{"formula": "tetragonal ordered CdTe0.5Se0.5", "sg": "P-4m2, No. 115", "xc": "DFT-LDA", "θD^el [K]": 173.0}